{"formula": "(-111)-oriented monoclinic ZrO2 after surface hydroxylation (4.5 × 10¹⁴ OH/cm² in bridging sites)", "case": "surface O atom (bonded to 2 H and Zr; donating an H bond to I; 1.0 Å above the adsorbate-free surface's top heavy atom) beside reacted HI (split into I (on Zr) and H (on O)), coverage = 0.75/nm2", "xc": "r2SCAN+rVV10", "remark": "other products may be lower", "shortest bond length O-H [Å]": 0.97, "longest bond length O-H [Å]": 0.98, "bond length O-Zr [Å]": 2.32, "hydrogen-bond length from H to its acceptor (donated to I) [Å]": 2.50}
{"formula": "(001)-oriented monoclinic HfO2 after surface hydroxylation (7.6 × 10¹⁴ OH/cm² in bridging sites)", "case": "O atom (bonded to 2 H, and to Hf of the surface; donating 2 H bonds to O) of intact adsorbed H2O, coverage = 0.95/nm2", "xc": "r2SCAN+rVV10", "shortest bond length O-H [Å]": 0.97, "longest bond length O-H [Å]": 0.98, "bond length O-Hf (to the surface) [Å]": 2.34, "shortest hydrogen-bond length from H to its acceptor (donated to O) [Å]": 2.16, "height above the adsorbate-free surface's top heavy atom [Å]": 0.9}